Calculated properties

CrFCl2 in #71 ((001)-plane biaxial strain: +2%) was studied in vdW-DF-C09, where its mean electron effective mass equals 0.92 m_e.